* Ba1 Fe4 O7 (P6_3/m, No. 176): r2SCAN+U (remark: without LO-TO splitting) ω_max(Γ) 807 cm^-1
* Ba2SiTe2S2 (P21/m): r2SCAN+rVV10 (remark: without LO-TO splitting) ω_max(Γ) 511 cm^-1
* Be1 Mg1 O4 Zn2 (I-42m, No. 121): r²SCAN (remark: without LO-TO splitting) ω_max(Γ) 655 cm^-1
* Ba2 H7 O7 Tl1 (C2/c, No. 15): r²SCAN (remark: without LO-TO splitting) ω_max(Γ) 3778 cm^-1
* tetragonal TiBe12: r²SCAN (remark: without LO-TO splitting) ω_max(Γ) 860 cm^-1
* Ag2 Ba1 F4 (I4_1/a, No. 88): r²SCAN (remark: has imaginary modes; without LO-TO splitting) ω_max(Γ) 347 cm^-1
* luzonite-type In3GaAs4 (P-43m, No. 215): r2SCAN+rVV10 (remark: without LO-TO splitting) ω_max(Γ) 233 cm^-1
* B1 Br1 C3 Cs1 F9 (P2_13, No. 198): r²SCAN (remark: without LO-TO splitting) ω_max(Γ) 1262 cm^-1
* CaPtGa2 (Cmcm): r²SCAN (remark: without LO-TO splitting) ω_max(Γ) 231 cm^-1
* Ba1 Cu2 Ge1 Se4 (P3_121, No. 152): r2SCAN+rVV10 (remark: without LO-TO splitting) ω_max(Γ) 277 cm^-1
* calcite-type VBO3: r2SCAN+U (remark: without LO-TO splitting) ω_max(Γ) 1214 cm^-1
* C1 Ta2 (Pnma, No. 62): r²SCAN (remark: without LO-TO splitting) ω_max(Γ) 699 cm^-1
* SrMgRu2O8 (P-3m1): r²SCAN (remark: has imaginary modes; without LO-TO splitting) ω_max(Γ) 908 cm^-1
* Bi1 Nb1 O6 Zr1 (P-31c, No. 163): r²SCAN (remark: has imaginary modes; without LO-TO splitting) ω_max(Γ) 706 cm^-1
* Dy3S2Cl5 (Pnma): r²SCAN (remark: without LO-TO splitting) ω_max(Γ) 333 cm^-1
* Mn1 Sn1 Sr1 (P4/nmm, No. 129): r²SCAN (remark: without LO-TO splitting) ω_max(Γ) 190 cm^-1
* F6 Ti1 V1 (R-3, No. 148): r2SCAN+U (remark: without LO-TO splitting) ω_max(Γ) 543 cm^-1
* Cu1 F6 Ga1 K1 (P2_1/c, No. 14): r²SCAN (remark: without LO-TO splitting) ω_max(Γ) 601 cm^-1
* C6H4Cl2N2NiO (P2/c, No. 13): r2SCAN+rVV10 (remark: without LO-TO splitting) ω_max(Γ) 3227 cm^-1
* Cu3 Nb1 S1 Te3 (R3m, No. 160): r2SCAN+rVV10 (remark: without LO-TO splitting) ω_max(Γ) 407 cm^-1
* Mg1 Ni1 O9 Ti3 Zn1 (P3, No. 143): r2SCAN+U (remark: without LO-TO splitting) ω_max(Γ) 770 cm^-1
* Cl2 Mg1 O8 (P2_1/c, No. 14): r²SCAN (remark: without LO-TO splitting) ω_max(Γ) 1286 cm^-1
* Ba1 Cr1 La2 O5 (Immm, No. 71): r2SCAN+U (remark: has imaginary modes; without LO-TO splitting) ω_max(Γ) 693 cm^-1
* Ba1 O8 Se2 Sr1 (R-3, No. 148): r²SCAN (remark: without LO-TO splitting) ω_max(Γ) 893 cm^-1